{"compound": "tetragonal Zr₄CoRh", "space_group": "#129", "system": "2 + 2 superlattice", "method": "PBEsol+DMFT", "maximum dynamically screened moment of a d shell in the paramagnetic state [μB]": 0.661, "maximum equal-time d-shell moment [μB]": 1.551, "mass enhancement factor": 1.479}
{"compound": "tetragonal MnFeNi₄Si₂", "space_group": "#123", "method": "PBEsol+DMFT", "maximum dynamically screened moment of a d shell in the paramagnetic state [μB]": 3.011, "maximum equal-time d-shell moment [μB]": 3.266}
{"compound": "tetragonal RuIn₂", "space_group": "#123", "method": "PBEsol+DMFT", "maximum dynamically screened moment of a d shell in the paramagnetic state [μB]": 0.088, "maximum equal-time d-shell moment [μB]": 1.455, "mass enhancement factor": 1.140}
{"compound": "orthorhombic LaPdGa₂Ge", "space_group": "#44", "method": "PBEsol+DMFT", "maximum dynamically screened moment of a d shell in the paramagnetic state [μB]": 0.000, "maximum equal-time d-shell moment [μB]": 0.737, "mass enhancement factor": 1.006}
{"compound": "tetragonal FeCo₂Pt₂Pd₃", "space_group": "#129", "system": "2 + 2 superlattice", "method": "PBEsol+DMFT", "maximum dynamically screened moment of a d shell in the paramagnetic state [μB]": 2.774, "maximum equal-time d-shell moment [μB]": 2.940}
{"compound": "monoclinic TiNbPt₂Si₂", "space_group": "#14", "system": "2 + 2 superlattice", "method": "PBEsol+DMFT", "maximum dynamically screened moment of a d shell in the paramagnetic state [μB]": 0.193, "maximum equal-time d-shell moment [μB]": 1.746, "mass enhancement factor": 1.158}
{"compound": "monoclinic HfZrFe₇", "space_group": "#8", "system": "1 + 1 superlattice", "method": "PBEsol+DMFT", "maximum dynamically screened moment of a d shell in the paramagnetic state [μB]": 1.352, "maximum equal-time d-shell moment [μB]": 2.169, "mass enhancement factor": 2.605}
{"compound": "HfTiInGa", "space_group": "P4mm", "method": "PBEsol+DMFT", "maximum dynamically screened moment of a d shell in the paramagnetic state [μB]": 0.310, "maximum equal-time d-shell moment [μB]": 1.659, "mass enhancement factor": 1.205}
{"compound": "hexagonal MnS₂ (manganese disulfide)", "space_group": "#194", "method": "PBEsol+DMFT", "maximum dynamically screened moment of a d shell in the paramagnetic state [μB]": 1.388, "maximum equal-time d-shell moment [μB]": 2.292, "mass enhancement factor": 3.097}
{"compound": "Ti4Sn2CP", "space_group": "P-3m1", "system": "1 + 1 superlattice", "method": "PBEsol+DMFT", "maximum dynamically screened moment of a d shell in the paramagnetic state [μB]": 0.117, "maximum equal-time d-shell moment [μB]": 1.637, "mass enhancement factor": 1.145}
{"compound": "tetragonal Ba₂TaNbO₆", "space_group": "#123", "system": "1 + 1 superlattice", "method": "PBEsol+DMFT", "maximum dynamically screened moment of a d shell in the paramagnetic state [μB]": 0.360, "maximum equal-time d-shell moment [μB]": 1.572, "mass enhancement factor": 1.286}
{"compound": "tetragonal SrMgCoGa₂", "space_group": "#123", "method": "PBEsol+DMFT", "maximum dynamically screened moment of a d shell in the paramagnetic state [μB]": 0.191, "maximum equal-time d-shell moment [μB]": 1.328, "mass enhancement factor": 1.182}
{"compound": "B19 TiAu", "space_group": "Pmma", "method": "PBEsol+DMFT", "maximum dynamically screened moment of a d shell in the paramagnetic state [μB]": 0.574, "maximum equal-time d-shell moment [μB]": 1.742, "mass enhancement factor": 1.610}
{"compound": "tetragonal CoRuNiAl", "space_group": "#123", "system": "2 + 2 superlattice", "method": "PBEsol+DMFT", "maximum dynamically screened moment of a d shell in the paramagnetic state [μB]": 0.578, "maximum equal-time d-shell moment [μB]": 1.497, "mass enhancement factor": 1.844}
{"compound": "tetragonal VZnAl₂", "space_group": "#119", "method": "PBEsol+DMFT", "maximum dynamically screened moment of a d shell in the paramagnetic state [μB]": 0.487, "maximum equal-time d-shell moment [μB]": 1.980, "mass enhancement factor": 1.437}
{"compound": "cubic NbCo₂", "space_group": "#227", "method": "PBEsol+DMFT", "maximum dynamically screened moment of a d shell in the paramagnetic state [μB]": 0.246, "maximum equal-time d-shell moment [μB]": 1.751, "mass enhancement factor": 1.386}
{"compound": "tetragonal Co₂ZrGe₂", "space_group": "#139", "method": "PBEsol+DMFT", "maximum dynamically screened moment of a d shell in the paramagnetic state [μB]": 0.198, "maximum equal-time d-shell moment [μB]": 1.392, "mass enhancement factor": 1.325}
{"compound": "tetragonal ZrTiMn₂Co₂Ga₂", "space_group": "#115", "system": "1 + 1 superlattice", "method": "PBEsol+DMFT", "maximum dynamically screened moment of a d shell in the paramagnetic state [μB]": 1.498, "maximum equal-time d-shell moment [μB]": 2.297, "mass enhancement factor": 2.199}
{"compound": "CdI2-type vanadium ditelluride", "method": "PBEsol+DMFT", "maximum dynamically screened moment of a d shell in the paramagnetic state [μB]": 0.951, "maximum equal-time d-shell moment [μB]": 2.122, "mass enhancement factor": 1.908}
{"compound": "1T-niobium disulphide", "method": "PBEsol+DMFT", "maximum dynamically screened moment of a d shell in the paramagnetic state [μB]": 0.157, "maximum equal-time d-shell moment [μB]": 1.674, "mass enhancement factor": 1.115}
{"compound": "tetragonal Co₃Pt", "space_group": "#123", "method": "PBEsol+DMFT", "maximum dynamically screened moment of a d shell in the paramagnetic state [μB]": 0.992, "maximum equal-time d-shell moment [μB]": 1.698, "mass enhancement factor": 2.609}
{"compound": "HfTiN", "space_group": "P2/m", "method": "PBEsol+DMFT", "maximum dynamically screened moment of a d shell in the paramagnetic state [μB]": 0.103, "maximum equal-time d-shell moment [μB]": 1.509, "mass enhancement factor": 1.102}
{"compound": "tetragonal HfMn₂As₂", "space_group": "#139", "method": "PBEsol+DMFT", "maximum dynamically screened moment of a d shell in the paramagnetic state [μB]": 0.455, "maximum equal-time d-shell moment [μB]": 1.936, "mass enhancement factor": 1.475}
{"compound": "hexagonal Ti₂Ir₂SiGe", "space_group": "#187", "method": "PBEsol+DMFT", "maximum dynamically screened moment of a d shell in the paramagnetic state [μB]": 0.188, "maximum equal-time d-shell moment [μB]": 1.614, "mass enhancement factor": 1.163}